Q: What does r²SCAN+rVV10 give for MgBr₂·H₂O [No. 62]?
A: The electron density-of-states effective mass is 0.32 m₀, the effective density of states at the conduction band edge at 300 K is 4.6e+18 cm⁻³, the energy difference between the first and second conduction bands is 1.20 eV, the effective hole mass is 2.3 m₀, the hole DOS effective mass is 3.8 m₀ and the effective DOS N_v (T = 300 K) is 1.9e+20 cm⁻³.

Task: estimate the r²SCAN+U result for MnZnO₃ [No. 62].
Answer: electron density-of-states effective mass 1.1 m₀, effective density of states at the conduction band edge at 300 K 2.9e+19 cm⁻³, energy separation to the next conduction band of the same spin 0.76 eV, effective hole mass 2.7 m₀, hole DOS effective mass 4.1 m₀ and effective DOS N_v (T = 300 K) 2.1e+20 cm⁻³